* indium zinc oxide (amorphous, 1 In per 2 Zn), O atom (neighbours In at 2.11 Å (which has 5 O), In at 2.14 Å (6 O), In at 2.14 Å (6 O), In at 2.27 Å (5 O)), quenched, defect-free, sample ID 2, 1 eV broadening applied, energy calibrant: measured ZnO peak: r2SCAN with a full core hole (remark: not checked against measurements; a learned potential made the glass) peak absorption cross section at the oxygen K edge (1st peak out of 2) 1.18 Mb, O K-edge absorption cross section at the 2nd of 2 peaks 0.74 Mb
* amorphous InGaZnO4 quenched at 270 K/ps, O atom (of a hydroxyl; neighbours Ga at 1.88 Å (which has 4 O), In at 2.24 Å (6 O), Zn at 2.25 Å (5 O); H at 1.001 Å; 1.0 Å from the defect) at interstitial H (charge +1; as a hydroxyl; nearest metals Ga at 2.3 Å, Ga at 2.7 Å, Zn at 2.7 Å, In at 2.8 Å and Zn at 3.0 Å), spectral broadening 1 eV, measured ZnO peak used as the energy calibration standard: r2SCAN with a full core hole (remark: not checked against measurements; a learned potential made the glass) peak absorption cross section at the oxygen K edge (1st peak out of 3) 0.94 Mb, O K-edge absorption cross section at the 2nd of 3 peaks 1.64 Mb, oxygen K-edge X-ray absorption cross section at peak 3 of 3 0.83 Mb
* indium gallium oxide (amorphous, 1 In per 2 Ga), O atom (of a hydroxyl; neighbours Ga at 2.00 Å (which has 5 O), In at 2.19 Å (5 O), In at 2.40 Å (6 O); H at 0.986 Å; 0.99 Å from the defect) at interstitial H (charge +1; as a hydroxyl; nearest metals Ga at 2.5 Å, In at 2.6 Å, Ga at 2.6 Å, In at 2.7 Å and In at 2.9 Å), spectral broadening 1 eV, measured ZnO peak used as the energy calibration standard: r2SCAN with a full core hole (remark: not checked against measurements; a learned potential made the glass) peak absorption cross section at the oxygen K edge (1st peak out of 2) 0.84 Mb, O K-edge absorption cross section at the 2nd of 2 peaks 1.45 Mb
* indium zinc oxide (amorphous, 1 In per 1 Zn), O atom (neighbours Zn at 1.95 Å (which has 4 O), In at 2.07 Å (5 O), In at 2.14 Å (6 O), In at 2.25 Å (5 O); 2.55 Å from the defect) at an O vacancy (charge 0; the missing O was bonded to 3 In and 1 Zn; nearest metals Zn at 1.6 Å, In at 2.0 Å, In at 2.0 Å, In at 2.9 Å and In at 3.1 Å), spectral broadening 1 eV, measured ZnO peak used as the energy calibration standard: r2SCAN with half a core hole (remark: not checked against measurements; a learned potential made the glass) peak absorption cross section at the oxygen K edge (1st peak out of 4) 0.87 Mb, O K-edge absorption cross section at the 2nd of 4 peaks 1.24 Mb, oxygen K-edge X-ray absorption cross section at peak 3 of 4 0.65 Mb, O K-edge absorption cross section at the 4th of 4 peaks 0.47 Mb
* amorphous In-Ga-Zn oxide (In:Ga:Zn = 2:1:1), O atom (of a hydroxyl; neighbours Ga at 1.94 Å (which has 4 O), Zn at 2.19 Å (5 O), Zn at 2.31 Å (4 O); H at 0.973 Å; 0.97 Å from the defect) at interstitial H (charge +1; as a hydroxyl; nearest metals Zn at 2.4 Å, Ga at 2.5 Å, In at 2.7 Å, Zn at 2.8 Å and Ga at 3.1 Å), 1 eV broadening, energy scale calibrated to ZnO's measured peak: r2SCAN with half a core hole (remark: not checked against measurements; a learned potential made the glass) O K-edge peak absorption cross section (single peak) 1.49 Mb
* amorphous InGaZnO_x (In/Ga/Zn molar ratio 3/1/1), O atom (neighbours In at 1.99 Å (which has 4 O), In at 2.12 Å (5 O), In at 2.13 Å (6 O)), quenched, defect-free, sample ID 6, 1 eV broadening applied, energy calibrant: measured ZnO peak: r2SCAN with a full core hole (remark: not checked against measurements; a learned potential made the glass) peak absorption cross section at the oxygen K edge (1st peak out of 3) 0.95 Mb, O K-edge absorption cross section at the 2nd of 3 peaks 0.81 Mb, oxygen K-edge X-ray absorption cross section at peak 3 of 3 0.46 Mb
* indium gallium oxide (amorphous, 1 In per 5 Ga), O atom (neighbours Ga at 1.86 Å (which has 5 O), Ga at 1.89 Å (5 O), Ga at 1.91 Å (4 O)), quenched, defect-free, sample ID 6, 1 eV broadening applied, energy calibrant: measured ZnO peak: r2SCAN with a full core hole (remark: not checked against measurements; a learned potential made the glass) peak absorption cross section at the oxygen K edge (1st peak out of 3) 1.51 Mb, O K-edge absorption cross section at the 2nd of 3 peaks 0.68 Mb, oxygen K-edge X-ray absorption cross section at peak 3 of 3 0.44 Mb
* indium zinc oxide (amorphous, 1 In per 3 Zn), O atom (neighbours Zn at 1.95 Å (which has 4 O), Zn at 2.01 Å (4 O), Zn at 2.02 Å (4 O), In at 2.28 Å (6 O)), quenched, defect-free, sample ID 5, 1 eV broadening applied, energy calibrant: measured ZnO peak: LAK with a full core hole on r2SCAN geometries (remark: not checked against measurements; a learned potential made the glass) peak absorption cross section at the oxygen K edge (1st peak out of 3) 1.09 Mb, O K-edge absorption cross section at the 2nd of 3 peaks 0.64 Mb, oxygen K-edge X-ray absorption cross section at peak 3 of 3 0.39 Mb
* amorphous InGaZnO_x (In/Ga/Zn molar ratio 3/2/1), mean spectrum of 8 random O atoms, quenched, defect-free, sample ID 4, 1 eV broadening applied, energy calibrant: measured ZnO peak: r2SCAN with a full core hole (remark: not checked against measurements; a learned potential made the glass) O K-edge peak absorption cross section (single peak) 1.00 Mb
* amorphous In-Ga-Zn oxide (In:Ga:Zn = 1:1:2), O atom (neighbours Zn at 1.92 Å (which has 4 O), Zn at 2.01 Å (3 O), Zn at 2.07 Å (4 O), Zn at 2.13 Å (4 O); 2.49 Å from the defect) at an O vacancy (charge 0; the missing O was bonded to 1 In and 3 Zn; nearest metals In at 1.6 Å, Zn at 1.8 Å, Zn at 2.3 Å, Zn at 2.4 Å and Ga at 3.6 Å), 1 eV broadening, energy scale calibrated to ZnO's measured peak: r2SCAN with a full core hole (remark: not checked against measurements; a learned potential made the glass) peak absorption cross section at the oxygen K edge (1st peak out of 2) 1.37 Mb, O K-edge absorption cross section at the 2nd of 2 peaks 0.52 Mb
* amorphous InGaZnO_x (In/Ga/Zn molar ratio 1/4/1), O atom (neighbours Ga at 1.89 Å (which has 4 O), Ga at 1.90 Å (5 O), In at 2.18 Å (6 O)), quenched, defect-free, sample ID 1, 1 eV broadening applied, energy calibrant: measured ZnO peak: r2SCAN with a full core hole (remark: not checked against measurements; a learned potential made the glass) peak absorption cross section at the oxygen K edge (1st peak out of 2) 1.35 Mb, O K-edge absorption cross section at the 2nd of 2 peaks 0.86 Mb
* amorphous InGaZnO_x (In/Ga/Zn molar ratio 2/1/3), O atom (neighbours Ga at 1.81 Å (which has 4 O), Zn at 2.05 Å (4 O), In at 2.16 Å (6 O)), quenched, defect-free, sample ID 5, 1 eV broadening applied, energy calibrant: measured ZnO peak: r2SCAN with half a core hole (remark: not checked against measurements; a learned potential made the glass) O K-edge peak absorption cross section (single peak) 1.20 Mb
* amorphous InGaZnO_x (In/Ga/Zn molar ratio 3/1/2), O atom (neighbours Ga at 1.98 Å (which has 4 O), Zn at 2.11 Å (4 O), In at 2.12 Å (5 O), Ga at 2.22 Å (5 O); 2.39 Å from the defect) at an O vacancy (charge 0; the missing O was bonded to 3 In and 1 Ga; nearest metals In at 1.5 Å, Ga at 1.8 Å, In at 2.3 Å, In at 2.4 Å and Zn at 3.0 Å), spectral broadening 1 eV, measured ZnO peak used as the energy calibration standard: r2SCAN with a full core hole (remark: not checked against measurements; a learned potential made the glass; it may ionize in a larger cell) peak absorption cross section at the oxygen K edge (1st peak out of 3) 0.83 Mb, O K-edge absorption cross section at the 2nd of 3 peaks 0.79 Mb, oxygen K-edge X-ray absorption cross section at peak 3 of 3 0.49 Mb
* gallium zinc oxide (amorphous, 1 Ga per 5 Zn), O atom (neighbours Ga at 1.86 Å (which has 4 O), Zn at 2.00 Å (4 O), Zn at 2.01 Å (4 O), Zn at 2.16 Å (4 O)), quenched, defect-free, sample ID 3, 1 eV broadening applied, energy calibrant: measured ZnO peak: r2SCAN with half a core hole (remark: not checked against measurements; a learned potential made the glass) peak absorption cross section at the oxygen K edge (1st peak out of 3) 0.99 Mb, O K-edge absorption cross section at the 2nd of 3 peaks 1.15 Mb, oxygen K-edge X-ray absorption cross section at peak 3 of 3 0.70 Mb
* amorphous InGaZnO_x (In/Ga/Zn molar ratio 2/3/1), O atom (neighbours Ga at 1.98 Å (which has 5 O), Zn at 2.04 Å (4 O), In at 2.09 Å (5 O), In at 2.21 Å (6 O)), quenched, defect-free, sample ID 8, 1 eV broadening applied, energy calibrant: measured ZnO peak: r2SCAN with half a core hole (remark: not checked against measurements; a learned potential made the glass) peak absorption cross section at the oxygen K edge (1st peak out of 2) 0.78 Mb, O K-edge absorption cross section at the 2nd of 2 peaks 1.20 Mb
* gallium zinc oxide (amorphous, 5 Ga per 1 Zn), O atom (neighbours Ga at 1.82 Å (which has 4 O), Zn at 1.99 Å (5 O), Zn at 2.04 Å (6 O), Ga at 2.29 Å (5 O)), quenched, defect-free, sample ID 3, 1 eV broadening applied, energy calibrant: measured ZnO peak: LAK with a full core hole on r2SCAN geometries (remark: not checked against measurements; a learned potential made the glass) peak absorption cross section at the oxygen K edge (1st peak out of 2) 1.08 Mb, O K-edge absorption cross section at the 2nd of 2 peaks 0.67 Mb
* gallium zinc oxide (amorphous, 2 Ga per 1 Zn), O atom (neighbours Ga at 1.80 Å (which has 4 O), Zn at 1.91 Å (4 O), Ga at 1.99 Å (5 O)), quenched, defect-free, sample ID 3, 1 eV broadening applied, energy calibrant: measured ZnO peak: r2SCAN with a full core hole (remark: not checked against measurements; a learned potential made the glass) peak absorption cross section at the oxygen K edge (1st peak out of 4) 0.86 Mb, O K-edge absorption cross section at the 2nd of 4 peaks 0.83 Mb, oxygen K-edge X-ray absorption cross section at peak 3 of 4 0.72 Mb, O K-edge absorption cross section at the 4th of 4 peaks 0.51 Mb
* indium zinc oxide (amorphous, 5 In per 1 Zn), O atom (neighbours In at 2.10 Å (which has 5 O), In at 2.11 Å (6 O), In at 2.14 Å (5 O), In at 2.34 Å (6 O); 2.11 Å from the defect) at an O vacancy (charge +2; the missing O was bonded to 4 In; nearest metals In at 2.1 Å, In at 2.4 Å, In at 2.6 Å, In at 3.1 Å and In at 3.1 Å), spectral broadening 1 eV, measured ZnO peak used as the energy calibration standard: LAK with a full core hole on r2SCAN geometries (remark: not checked against measurements; a learned potential made the glass) peak absorption cross section at the oxygen K edge (1st peak out of 3) 1.18 Mb, O K-edge absorption cross section at the 2nd of 3 peaks 0.62 Mb, oxygen K-edge X-ray absorption cross section at peak 3 of 3 0.51 Mb
* amorphous InGaZnO_x (In/Ga/Zn molar ratio 2/2/1), O atom (neighbours Zn at 1.96 Å (which has 4 O), Zn at 1.97 Å (4 O), In at 2.18 Å (6 O), In at 2.23 Å (5 O)), quenched, defect-free, sample ID 5, 1 eV broadening applied, energy calibrant: measured ZnO peak: r2SCAN with a full core hole (remark: not checked against measurements; a learned potential made the glass) peak absorption cross section at the oxygen K edge (1st peak out of 2) 0.97 Mb, O K-edge absorption cross section at the 2nd of 2 peaks 0.92 Mb
* In2O3 in the amorphous phase, O atom (neighbours In at 2.00 Å (which has 4 O), In at 2.13 Å (6 O), In at 2.14 Å (6 O); 2.74 Å from the defect) at an O vacancy (charge +2; the missing O was bonded to 4 In; nearest metals In at 2.3 Å, In at 2.5 Å, In at 2.5 Å, In at 2.7 Å and In at 3.7 Å), spectral broadening 1 eV, measured ZnO peak used as the energy calibration standard: r2SCAN with a full core hole (remark: not checked against measurements; a learned potential made the glass) peak absorption cross section at the oxygen K edge (1st peak out of 4) 0.99 Mb, O K-edge absorption cross section at the 2nd of 4 peaks 0.54 Mb, oxygen K-edge X-ray absorption cross section at peak 3 of 4 0.50 Mb, O K-edge absorption cross section at the 4th of 4 peaks 0.44 Mb
* indium zinc oxide (amorphous, 2 In per 1 Zn), O atom (neighbours Zn at 2.01 Å (which has 5 O), In at 2.10 Å (6 O), In at 2.18 Å (6 O), In at 2.23 Å (6 O)), quenched, defect-free, sample ID 4, 1 eV broadening applied, energy calibrant: measured ZnO peak: LAK with a full core hole on r2SCAN geometries (remark: not checked against measurements; a learned potential made the glass) peak absorption cross section at the oxygen K edge (1st peak out of 2) 0.80 Mb, O K-edge absorption cross section at the 2nd of 2 peaks 0.95 Mb
* Ga2O3 in the amorphous phase, mean spectrum of 8 random O atoms, quenched, defect-free, sample ID 8, 1 eV broadening applied, energy calibrant: measured ZnO peak: LAK with a full core hole on r2SCAN geometries (remark: not checked against measurements; a learned potential made the glass) peak absorption cross section at the oxygen K edge (1st peak out of 2) 1.11 Mb, O K-edge absorption cross section at the 2nd of 2 peaks 0.72 Mb
* gallium zinc oxide (amorphous, 1 Ga per 2 Zn), O atom (neighbours Zn at 1.95 Å (which has 3 O), Zn at 1.96 Å (4 O), Zn at 1.98 Å (5 O), Zn at 1.99 Å (4 O); 2.65 Å from the defect) at an O vacancy (charge 0; the missing O was bonded to 1 Ga and 3 Zn; nearest metals Zn at 1.4 Å, Ga at 1.7 Å, Zn at 1.9 Å, Zn at 2.4 Å and Zn at 3.4 Å), spectral broadening 1 eV, measured ZnO peak used as the energy calibration standard: LAK with a full core hole on r2SCAN geometries (remark: not checked against measurements; a learned potential made the glass) peak absorption cross section at the oxygen K edge (1st peak out of 3) 0.78 Mb, O K-edge absorption cross section at the 2nd of 3 peaks 1.02 Mb, oxygen K-edge X-ray absorption cross section at peak 3 of 3 0.47 Mb
* amorphous In-Ga-Zn oxide (In:Ga:Zn = 5:1:6), O atom (neighbours Ga at 1.83 Å (which has 4 O), Zn at 1.98 Å (5 O), In at 2.14 Å (6 O), Zn at 2.35 Å (5 O)), defect-free, quenched sample 5, 1 eV broadening, energy scale calibrated to ZnO's measured peak: LAK with a full core hole on r2SCAN geometries (remark: not checked against measurements; a learned potential made the glass) peak absorption cross section at the oxygen K edge (1st peak out of 2) 0.95 Mb, O K-edge absorption cross section at the 2nd of 2 peaks 1.13 Mb
* indium gallium oxide (amorphous, 2 In per 1 Ga), O atom (neighbours Ga at 1.84 Å (which has 4 O), In at 2.18 Å (6 O), In at 2.20 Å (5 O); 2.19 Å from the defect) at an O vacancy (charge +2; the missing O was bonded to 2 In and 1 Ga; nearest metals In at 2.0 Å, In at 2.1 Å, Ga at 2.4 Å, In at 2.9 Å and Ga at 3.4 Å), spectral broadening 1 eV, measured ZnO peak used as the energy calibration standard: LAK with a full core hole on r2SCAN geometries (remark: not checked against measurements; a learned potential made the glass; includes a lasting rearrangement of the glass) peak absorption cross section at the oxygen K edge (1st peak out of 2) 1.11 Mb, O K-edge absorption cross section at the 2nd of 2 peaks 0.74 Mb
* amorphous Ga-Zn oxide (Ga:Zn = 1:1), O atom (neighbours Ga at 1.80 Å (which has 4 O), Zn at 1.91 Å (4 O), Zn at 1.91 Å (4 O); 3.32 Å from the defect) at an O vacancy (charge +2; the missing O was bonded to 1 Ga and 2 Zn; nearest metals Zn at 2.5 Å, Zn at 2.5 Å, Ga at 2.8 Å, Ga at 3.1 Å and Ga at 3.4 Å), 1 eV broadening, energy scale calibrated to ZnO's measured peak: r2SCAN with half a core hole (remark: not checked against measurements; a learned potential made the glass; includes a lasting rearrangement of the glass) peak absorption cross section at the oxygen K edge (1st peak out of 3) 1.07 Mb, O K-edge absorption cross section at the 2nd of 3 peaks 1.02 Mb, oxygen K-edge X-ray absorption cross section at peak 3 of 3 0.92 Mb
* indium gallium oxide (amorphous, 3 In per 1 Ga), O atom (of a hydroxyl; neighbours Ga at 2.05 Å (which has 6 O), In at 2.15 Å (6 O); H at 0.973 Å; 0.97 Å from the defect) at interstitial H (charge +1; as a hydroxyl; nearest metals Ga at 2.2 Å, In at 2.6 Å, In at 3.0 Å, Ga at 3.1 Å and In at 3.2 Å), spectral broadening 1 eV, measured ZnO peak used as the energy calibration standard: r2SCAN with half a core hole (remark: not checked against measurements; a learned potential made the glass) peak absorption cross section at the oxygen K edge (1st peak out of 5) 1.09 Mb, O K-edge absorption cross section at the 2nd of 5 peaks 1.00 Mb, oxygen K-edge X-ray absorption cross section at peak 3 of 5 0.83 Mb, O K-edge absorption cross section at the 4th of 5 peaks 0.66 Mb, O K-edge absorption cross section at the 5th of 5 peaks 0.58 Mb
* amorphous InGaZnO_x (In/Ga/Zn molar ratio 1/3/6), mean spectrum of 8 random O atoms, quenched, defect-free, sample ID 5, 1 eV broadening applied, energy calibrant: measured ZnO peak: LAK with a full core hole on r2SCAN geometries (remark: not checked against measurements; a learned potential made the glass) O K-edge peak absorption cross section (single peak) 0.96 Mb
* amorphous InGaZnO_x (In/Ga/Zn molar ratio 1/1/4), O atom (of a hydroxyl; neighbours Zn at 1.97 Å (which has 4 O), Zn at 2.08 Å (5 O), Zn at 2.21 Å (5 O); H at 0.976 Å; 0.98 Å from the defect) at interstitial H (charge +1; as a hydroxyl; nearest metals Zn at 2.4 Å, Zn at 2.5 Å, Zn at 2.5 Å, Zn at 2.7 Å and In at 3.2 Å), spectral broadening 1 eV, measured ZnO peak used as the energy calibration standard: r2SCAN with a full core hole (remark: not checked against measurements; a learned potential made the glass) peak absorption cross section at the oxygen K edge (1st peak out of 2) 1.56 Mb, O K-edge absorption cross section at the 2nd of 2 peaks 0.91 Mb
* indium zinc oxide (amorphous, 1 In per 5 Zn), O atom (neighbours Zn at 1.91 Å (which has 4 O), Zn at 1.96 Å (3 O), Zn at 2.03 Å (4 O), In at 2.16 Å (5 O); 2.51 Å from the defect) at an O vacancy (charge 0; the missing O was bonded to 1 In and 3 Zn; nearest metals Zn at 1.7 Å, Zn at 1.7 Å, Zn at 1.7 Å, In at 2.5 Å and In at 3.4 Å), spectral broadening 1 eV, measured ZnO peak used as the energy calibration standard: r2SCAN with a full core hole (remark: not checked against measurements; a learned potential made the glass) peak absorption cross section at the oxygen K edge (1st peak out of 2) 0.96 Mb, O K-edge absorption cross section at the 2nd of 2 peaks 1.03 Mb